Calculated properties

vdW-DF2 gives GeH4 on unpassivated, bare Co(0001) (coverage 1.19 per nm², reacted: split into GeH (on Co) and 3 × H (on Co), 3 Ge-H bonds opened) a shortest bond from adsorbate Ge to surface Co of 2.36 Å.